DFT results

Mg$_{2}$CdO$_{3}$ (Pmmm, No. 47) by DFT-PBEsol -> lowest zone-centre optic mode frequency (negative when imaginary) 108.0 cm-1, κ$_{l}$,avg (300 K) 5.133 W/m-K, direction-averaged lattice contribution to the thermal conductivity at room temperature with every element isotopically pure 5.182 W/m-K
ordered Hg$_{0.75}$Zn$_{0.25}$Se (R3m, No. 160), (11$\bar{2}$0) biaxial strain, ε = +2% by MACE-MPA-0 (machine-learned potential) -> lowest zone-centre optic mode frequency (negative when imaginary) 20.94 cm-1